First-principles data

1. amorphous In-Ga-Zn-O (In:Ga:Zn = 1:4:1), O atom (neighbours Ga at 1.84 Å (which has 5 O), Ga at 2.09 Å (6 O), In at 2.20 Å (5 O), Ga at 2.25 Å (4 O); 2.43 Å from the defect) at an O vacancy (charge 0; the missing O was bonded to 3 Ga; nearest metals Ga at 1.5 Å, Ga at 1.7 Å, Ga at 2.3 Å, Ga at 3.1 Å and Zn at 3.1 Å), broadening width 1 eV, energies corrected to reproduce the experimental peak in ZnO: LAK with a full core hole on r2SCAN geometries (remark: not checked against measurements; a learned potential made the glass) O K-edge XANES peak height (absolute cross section, peak 1 of 4) 0.89 Mb, O K-edge XAS intensity at the top of peak 2 of 4 (as a cross section) 0.85 Mb, σ_abs at the 3rd of 4 O K-edge peaks 0.94 Mb, maximum cross-section of the 4th of 4 peaks in the O K-edge absorption spectrum 0.39 Mb
2. amorphous InZnO_x (In/Zn = 1/5), O atom (neighbours Zn at 2.07 Å (which has 3 O), Zn at 2.11 Å (5 O), Zn at 2.11 Å (4 O), Zn at 2.14 Å (4 O), In at 2.24 Å (6 O); 2.58 Å from the defect) at an O vacancy (charge 0; the missing O was bonded to 4 Zn; nearest metals Zn at 1.7 Å, Zn at 1.7 Å, Zn at 1.8 Å, Zn at 2.4 Å and Zn at 3.2 Å), broadening width 1 eV, energies corrected to reproduce the experimental peak in ZnO: r2SCAN with a full core hole (remark: not checked against measurements; a learned potential made the glass) O K-edge XANES peak height (absolute cross section, peak 1 of 2) 1.14 Mb, O K-edge XAS intensity at the top of peak 2 of 2 (as a cross section) 0.85 Mb
3. amorphous InZnO_x (In/Zn = 5/1), O atom (neighbours In at 2.18 Å (which has 6 O), In at 2.23 Å (5 O), In at 2.28 Å (6 O), In at 2.29 Å (6 O)), non-defective cell, melt-quench realization 5, spectrum broadened by 1 eV, photon energies calibrated using the experimental ZnO peak: LAK with a full core hole on r2SCAN geometries (remark: not checked against measurements; a learned potential made the glass) O K-edge XANES peak height (absolute cross section, peak 1 of 3) 1.06 Mb, O K-edge XAS intensity at the top of peak 2 of 3 (as a cross section) 0.68 Mb, σ_abs at the 3rd of 3 O K-edge peaks 0.37 Mb
4. amorphous InGaO_x (In/Ga = 2/1), O atom (neighbours Ga at 1.92 Å (which has 3 O), In at 2.19 Å (6 O), In at 2.21 Å (5 O), In at 2.42 Å (6 O); 2.7 Å from the defect) at an O vacancy (charge 0; the missing O was bonded to 2 In and 2 Ga; nearest metals Ga at 1.6 Å, Ga at 1.7 Å, In at 2.6 Å, In at 2.8 Å and Ga at 3.4 Å), broadening width 1 eV, energies corrected to reproduce the experimental peak in ZnO: r2SCAN with half a core hole (remark: not checked against measurements; a learned potential made the glass; includes a lasting rearrangement of the glass) O K-edge XANES peak height (absolute cross section, peak 1 of 4) 1.19 Mb, O K-edge XAS intensity at the top of peak 2 of 4 (as a cross section) 0.71 Mb, σ_abs at the 3rd of 4 O K-edge peaks 0.67 Mb, maximum cross-section of the 4th of 4 peaks in the O K-edge absorption spectrum 0.46 Mb
5. amorphous In-Ga-Zn oxide (In:Ga:Zn = 5:1:6), O atom (neighbours Zn at 1.94 Å (which has 4 O), Zn at 2.08 Å (5 O), In at 2.12 Å (6 O)), defect-free, quenched sample 7, 1 eV broadening, energy scale calibrated to ZnO's measured peak: LAK with a full core hole on r2SCAN geometries (remark: not checked against measurements; a learned potential made the glass) O K-edge XANES peak height (absolute cross section, peak 1 of 4) 1.20 Mb, O K-edge XAS intensity at the top of peak 2 of 4 (as a cross section) 0.66 Mb, σ_abs at the 3rd of 4 O K-edge peaks 0.60 Mb, maximum cross-section of the 4th of 4 peaks in the O K-edge absorption spectrum 0.40 Mb
6. amorphous In-Ga-Zn-O (In:Ga:Zn = 2:1:1), O atom (neighbours Ga at 1.85 Å (which has 4 O), Zn at 1.99 Å (4 O), In at 2.07 Å (4 O); 2.1 Å from the defect) at an O vacancy (charge +2; the missing O was bonded to 2 In and 1 Zn; nearest metals In at 2.5 Å, In at 2.5 Å, Zn at 2.6 Å, Ga at 2.7 Å and Ga at 3.4 Å), broadening width 1 eV, energies corrected to reproduce the experimental peak in ZnO: r2SCAN with a full core hole (remark: not checked against measurements; a learned potential made the glass) O K-edge XANES peak height (absolute cross section, peak 1 of 3) 1.22 Mb, O K-edge XAS intensity at the top of peak 2 of 3 (as a cross section) 0.51 Mb, σ_abs at the 3rd of 3 O K-edge peaks 0.53 Mb
7. amorphous Ga-Zn oxide (Ga:Zn = 5:1), O atom (neighbours Ga at 1.80 Å (which has 4 O), Ga at 1.85 Å (5 O), Ga at 1.88 Å (5 O)), defect-free, quenched sample 4, 1 eV broadening, energy scale calibrated to ZnO's measured peak: LAK with a full core hole on r2SCAN geometries (remark: not checked against measurements; a learned potential made the glass) O K-edge XANES peak height (absolute cross section, peak 1 of 3) 0.79 Mb, O K-edge XAS intensity at the top of peak 2 of 3 (as a cross section) 0.94 Mb, σ_abs at the 3rd of 3 O K-edge peaks 0.76 Mb
8. amorphous In-Ga-Zn-O (In:Ga:Zn = 10:1:1), O atom (neighbours Ga at 1.91 Å (which has 5 O), In at 2.07 Å (5 O), In at 2.25 Å (6 O)), non-defective cell, melt-quench realization 6, spectrum broadened by 1 eV, photon energies calibrated using the experimental ZnO peak: LAK with a full core hole on r2SCAN geometries (remark: not checked against measurements; a learned potential made the glass) O K-edge XANES peak height (absolute cross section, peak 1 of 2) 1.03 Mb, O K-edge XAS intensity at the top of peak 2 of 2 (as a cross section) 0.69 Mb
9. amorphous In-Ga-Zn-O (In:Ga:Zn = 4:2:3), O atom (neighbours Ga at 1.83 Å (which has 4 O), Zn at 1.96 Å (4 O), In at 2.10 Å (5 O)), non-defective cell, melt-quench realization 6, spectrum broadened by 1 eV, photon energies calibrated using the experimental ZnO peak: LAK with a full core hole on r2SCAN geometries (remark: not checked against measurements; a learned potential made the glass) O K-edge XANES peak height (absolute cross section, peak 1 of 4) 1.14 Mb, O K-edge XAS intensity at the top of peak 2 of 4 (as a cross section) 0.70 Mb, σ_abs at the 3rd of 4 O K-edge peaks 0.45 Mb, maximum cross-section of the 4th of 4 peaks in the O K-edge absorption spectrum 0.39 Mb
10. amorphous In-Ga-Zn-O (In:Ga:Zn = 2:1:3), O atom (neighbours Zn at 1.92 Å (which has 4 O), In at 2.10 Å (6 O), In at 2.15 Å (6 O), In at 2.25 Å (6 O)), quenched sample #1, defects: none, rearranged to lower energy, broadening: 1 eV, energy calibration: measured ZnO peak: r2SCAN with a full core hole (remark: not checked against measurements; a learned potential made the glass) O K-edge XANES peak height (absolute cross section, peak 1 of 2) 1.07 Mb, O K-edge XAS intensity at the top of peak 2 of 2 (as a cross section) 0.72 Mb
11. a-InGaZnO4 at a low density of 4.75 g/cm³, O atom (neighbours Ga at 1.84 Å (which has 4 O), Ga at 1.89 Å (4 O), Ga at 1.92 Å (4 O)), non-defective cell, melt-quench realization 7, spectrum broadened by 1 eV, photon energies calibrated using the experimental ZnO peak: LAK with a full core hole on r2SCAN geometries (remark: not checked against measurements; a learned potential made the glass) cross-section at the top of the only O K-edge NEXAFS peak 1.31 Mb
12. amorphous InGaO_x (In/Ga = 1/1), O atom (neighbours Ga at 1.83 Å (which has 4 O), Ga at 2.01 Å (6 O), In at 2.11 Å (5 O)), non-defective cell, melt-quench realization 5, spectrum broadened by 1 eV, photon energies calibrated using the experimental ZnO peak: LAK with a full core hole on r2SCAN geometries (remark: not checked against measurements; a learned potential made the glass) O K-edge XANES peak height (absolute cross section, peak 1 of 5) 0.78 Mb, O K-edge XAS intensity at the top of peak 2 of 5 (as a cross section) 0.82 Mb, σ_abs at the 3rd of 5 O K-edge peaks 0.87 Mb, maximum cross-section of the 4th of 5 peaks in the O K-edge absorption spectrum 0.69 Mb, maximum cross-section of the 5th of 5 peaks in the O K-edge absorption spectrum 0.52 Mb
13. amorphous In-Ga-Zn-O (In:Ga:Zn = 4:1:1), O atom (of a hydroxyl; neighbours Ga at 2.05 Å (which has 6 O), In at 2.26 Å (5 O), In at 2.34 Å (6 O); H at 0.991 Å; 0.99 Å from the defect) at interstitial H (charge +1; as a hydroxyl; nearest metals Ga at 2.7 Å, In at 2.7 Å, In at 2.8 Å, In at 2.9 Å and In at 3.0 Å), broadening width 1 eV, energies corrected to reproduce the experimental peak in ZnO: LAK with a full core hole on r2SCAN geometries (remark: not checked against measurements; a learned potential made the glass; includes a lasting rearrangement of the glass) O K-edge XANES peak height (absolute cross section, peak 1 of 4) 0.97 Mb, O K-edge XAS intensity at the top of peak 2 of 4 (as a cross section) 1.08 Mb, σ_abs at the 3rd of 4 O K-edge peaks 0.89 Mb, maximum cross-section of the 4th of 4 peaks in the O K-edge absorption spectrum 0.81 Mb
14. amorphous Ga-Zn oxide (Ga:Zn = 2:1), O atom (neighbours Ga at 1.82 Å (which has 4 O), Ga at 1.87 Å (5 O), Ga at 1.92 Å (4 O)), defect-free, quenched sample 3, 1 eV broadening, energy scale calibrated to ZnO's measured peak: LAK with a full core hole on r2SCAN geometries (remark: not checked against measurements; a learned potential made the glass) O K-edge XANES peak height (absolute cross section, peak 1 of 2) 1.02 Mb, O K-edge XAS intensity at the top of peak 2 of 2 (as a cross section) 1.23 Mb
15. amorphous In-Zn oxide (In:Zn = 2:1), O atom (of a hydroxyl; neighbours In at 2.19 Å (which has 6 O), In at 2.22 Å (6 O), In at 2.25 Å (6 O); H at 1.012 Å; 1.01 Å from the defect) at interstitial H (charge +1; as a hydroxyl; nearest metals In at 2.6 Å, In at 2.7 Å, In at 2.8 Å, In at 2.9 Å and In at 3.0 Å), 1 eV broadening, energy scale calibrated to ZnO's measured peak: r2SCAN with a full core hole (remark: not checked against measurements; a learned potential made the glass) O K-edge XANES peak height (absolute cross section, peak 1 of 2) 0.73 Mb, O K-edge XAS intensity at the top of peak 2 of 2 (as a cross section) 1.26 Mb
16. amorphous In-Ga-Zn-O (In:Ga:Zn = 3:2:1), O atom (neighbours Ga at 1.85 Å (which has 5 O), In at 2.16 Å (6 O), In at 2.23 Å (6 O)), non-defective cell, melt-quench realization 3, spectrum broadened by 1 eV, photon energies calibrated using the experimental ZnO peak: r2SCAN with half a core hole (remark: not checked against measurements; a learned potential made the glass) O K-edge XANES peak height (absolute cross section, peak 1 of 3) 0.73 Mb, O K-edge XAS intensity at the top of peak 2 of 3 (as a cross section) 1.02 Mb, σ_abs at the 3rd of 3 O K-edge peaks 0.44 Mb
17. amorphous In-Ga-Zn-O (In:Ga:Zn = 2:3:1), O atom (neighbours Ga at 1.85 Å (which has 5 O), Ga at 2.02 Å (5 O), In at 2.09 Å (6 O)), non-defective cell, melt-quench realization 2, spectrum broadened by 1 eV, photon energies calibrated using the experimental ZnO peak: r2SCAN with half a core hole (remark: not checked against measurements; a learned potential made the glass) O K-edge XANES peak height (absolute cross section, peak 1 of 4) 0.99 Mb, O K-edge XAS intensity at the top of peak 2 of 4 (as a cross section) 0.76 Mb, σ_abs at the 3rd of 4 O K-edge peaks 1.15 Mb, maximum cross-section of the 4th of 4 peaks in the O K-edge absorption spectrum 0.61 Mb
18. amorphous InGaO_x (In/Ga = 1/5), O atom (neighbours Ga at 1.82 Å (which has 4 O), Ga at 1.89 Å (5 O), Ga at 2.04 Å (5 O)), quenched sample #3, defects: none, rearranged to lower energy, broadening: 1 eV, energy calibration: measured ZnO peak: LAK with a full core hole on r2SCAN geometries (remark: not checked against measurements; a learned potential made the glass) O K-edge XANES peak height (absolute cross section, peak 1 of 3) 1.32 Mb, O K-edge XAS intensity at the top of peak 2 of 3 (as a cross section) 0.69 Mb, σ_abs at the 3rd of 3 O K-edge peaks 0.65 Mb
19. amorphous In-Ga-Zn oxide (In:Ga:Zn = 3:1:1), O atom (neighbours Zn at 2.06 Å (which has 4 O), In at 2.14 Å (6 O), In at 2.20 Å (5 O), In at 2.22 Å (5 O); 2.68 Å from the defect) at an O vacancy (charge +2; the missing O was bonded to 2 In and 2 Zn; nearest metals Zn at 2.2 Å, In at 2.5 Å, Zn at 2.6 Å, In at 2.7 Å and Zn at 3.6 Å), 1 eV broadening, energy scale calibrated to ZnO's measured peak: r2SCAN with a full core hole (remark: not checked against measurements; a learned potential made the glass) O K-edge XANES peak height (absolute cross section, peak 1 of 2) 1.16 Mb, O K-edge XAS intensity at the top of peak 2 of 2 (as a cross section) 0.77 Mb
20. amorphous GaZnO_x (Ga/Zn = 1/1), O atom (neighbours Ga at 1.86 Å (which has 4 O), Ga at 1.94 Å (3 O), Zn at 1.94 Å (4 O); 3.08 Å from the defect) at an O vacancy (charge 0; the missing O was bonded to 1 Ga and 2 Zn; nearest metals Ga at 1.4 Å, Zn at 1.6 Å, Zn at 2.2 Å, Ga at 3.1 Å and Ga at 3.5 Å), broadening width 1 eV, energies corrected to reproduce the experimental peak in ZnO: r2SCAN with a full core hole (remark: not checked against measurements; a learned potential made the glass) O K-edge XANES peak height (absolute cross section, peak 1 of 2) 1.03 Mb, O K-edge XAS intensity at the top of peak 2 of 2 (as a cross section) 0.90 Mb
21. amorphous InGaO_x (In/Ga = 1/2), O atom (neighbours Ga at 1.81 Å (which has 4 O), Ga at 1.87 Å (4 O), In at 2.20 Å (6 O)), non-defective cell, melt-quench realization 6, spectrum broadened by 1 eV, photon energies calibrated using the experimental ZnO peak: r2SCAN with half a core hole (remark: not checked against measurements; a learned potential made the glass) cross-section at the top of the only O K-edge NEXAFS peak 1.37 Mb
22. amorphous GaZnO_x (Ga/Zn = 1/5), O atom (neighbours Zn at 1.92 Å (which has 4 O), Ga at 1.96 Å (5 O), Zn at 2.05 Å (4 O), Zn at 2.11 Å (4 O)), non-defective cell, melt-quench realization 6, spectrum broadened by 1 eV, photon energies calibrated using the experimental ZnO peak: r2SCAN with half a core hole (remark: not checked against measurements; a learned potential made the glass) O K-edge XANES peak height (absolute cross section, peak 1 of 3) 1.14 Mb, O K-edge XAS intensity at the top of peak 2 of 3 (as a cross section) 1.16 Mb, σ_abs at the 3rd of 3 O K-edge peaks 0.48 Mb
23. amorphous In-Ga-Zn-O (In:Ga:Zn = 2:2:1), O atom (neighbours Ga at 1.84 Å (which has 4 O), Zn at 1.92 Å (4 O), In at 2.20 Å (6 O)), non-defective cell, melt-quench realization 7, spectrum broadened by 1 eV, photon energies calibrated using the experimental ZnO peak: LAK with a full core hole on r2SCAN geometries (remark: not checked against measurements; a learned potential made the glass) O K-edge XANES peak height (absolute cross section, peak 1 of 4) 1.00 Mb, O K-edge XAS intensity at the top of peak 2 of 4 (as a cross section) 0.80 Mb, σ_abs at the 3rd of 4 O K-edge peaks 0.64 Mb, maximum cross-section of the 4th of 4 peaks in the O K-edge absorption spectrum 0.52 Mb
24. amorphous InGaO_x (In/Ga = 3/1), O atom (neighbours Ga at 1.93 Å (which has 6 O), Ga at 1.98 Å (5 O), In at 2.24 Å (6 O), In at 2.27 Å (6 O)), non-defective cell, melt-quench realization 8, spectrum broadened by 1 eV, photon energies calibrated using the experimental ZnO peak: r2SCAN with half a core hole (remark: not checked against measurements; a learned potential made the glass) O K-edge XANES peak height (absolute cross section, peak 1 of 3) 0.98 Mb, O K-edge XAS intensity at the top of peak 2 of 3 (as a cross section) 0.89 Mb, σ_abs at the 3rd of 3 O K-edge peaks 1.06 Mb
25. amorphous In-Zn oxide (In:Zn = 1:2), O atom (neighbours Zn at 1.98 Å (which has 4 O), Zn at 1.99 Å (4 O), Zn at 2.00 Å (4 O), In at 2.08 Å (5 O); 2.38 Å from the defect) at an O vacancy (charge +2; the missing O was bonded to 2 In and 2 Zn; nearest metals In at 2.4 Å, Zn at 2.5 Å, Zn at 2.7 Å, In at 2.8 Å and Zn at 2.9 Å), 1 eV broadening, energy scale calibrated to ZnO's measured peak: r2SCAN with a full core hole (remark: not checked against measurements; a learned potential made the glass; includes a lasting rearrangement of the glass) O K-edge XANES peak height (absolute cross section, peak 1 of 5) 0.83 Mb, O K-edge XAS intensity at the top of peak 2 of 5 (as a cross section) 0.80 Mb, σ_abs at the 3rd of 5 O K-edge peaks 0.76 Mb, maximum cross-section of the 4th of 5 peaks in the O K-edge absorption spectrum 0.43 Mb, maximum cross-section of the 5th of 5 peaks in the O K-edge absorption spectrum 0.51 Mb
26. amorphous In-Ga-Zn-O (In:Ga:Zn = 1:2:1), O atom (neighbours Ga at 1.83 Å (which has 4 O), Zn at 1.90 Å (4 O), In at 2.13 Å (5 O)), non-defective cell, melt-quench realization 6, spectrum broadened by 1 eV, photon energies calibrated using the experimental ZnO peak: LAK with a full core hole on r2SCAN geometries (remark: not checked against measurements; a learned potential made the glass) cross-section at the top of the only O K-edge NEXAFS peak 1.34 Mb
27. amorphous In-Ga-Zn-O (In:Ga:Zn = 2:1:2), mean spectrum of 56 random O atoms, defect-free, 1 eV broadening, energy axis calibrated against the measured ZnO peak: r2SCAN with half a core hole (remark: not checked against measurements; a learned potential made the glass) cross-section at the top of the only O K-edge NEXAFS peak 0.92 Mb
28. amorphous In-Ga-Zn-O (In:Ga:Zn = 1:1:4), O atom (neighbours Zn at 1.92 Å (which has 4 O), In at 2.10 Å (4 O), In at 2.14 Å (5 O), Zn at 2.27 Å (5 O)), non-defective cell, melt-quench realization 5, spectrum broadened by 1 eV, photon energies calibrated using the experimental ZnO peak: r2SCAN with a full core hole (remark: not checked against measurements; a learned potential made the glass) O K-edge XANES peak height (absolute cross section, peak 1 of 4) 1.08 Mb, O K-edge XAS intensity at the top of peak 2 of 4 (as a cross section) 1.01 Mb, σ_abs at the 3rd of 4 O K-edge peaks 0.47 Mb, maximum cross-section of the 4th of 4 peaks in the O K-edge absorption spectrum 0.55 Mb
29. amorphous Ga-Zn oxide (Ga:Zn = 1:2), O atom (of a hydroxyl; neighbours Zn at 2.06 Å (which has 4 O), Zn at 2.21 Å (4 O), Zn at 2.30 Å (5 O); H at 0.973 Å; 0.97 Å from the defect) at interstitial H (charge +1; as a hydroxyl; nearest metals Zn at 2.5 Å, Zn at 2.5 Å, Zn at 2.7 Å, Zn at 2.9 Å and Zn at 3.2 Å), 1 eV broadening, energy scale calibrated to ZnO's measured peak: LAK with a full core hole on r2SCAN geometries (remark: not checked against measurements; a learned potential made the glass; includes a lasting rearrangement of the glass) O K-edge XANES peak height (absolute cross section, peak 1 of 2) 1.59 Mb, O K-edge XAS intensity at the top of peak 2 of 2 (as a cross section) 0.97 Mb
30. amorphous In-Ga-Zn oxide (In:Ga:Zn = 1:3:6), O atom (neighbours Ga at 1.80 Å (which has 4 O), Zn at 1.94 Å (4 O), Zn at 1.99 Å (4 O)), defect-free, quenched sample 7, 1 eV broadening, energy scale calibrated to ZnO's measured peak: r2SCAN with half a core hole (remark: not checked against measurements; a learned potential made the glass) O K-edge XANES peak height (absolute cross section, peak 1 of 2) 1.32 Mb, O K-edge XAS intensity at the top of peak 2 of 2 (as a cross section) 0.50 Mb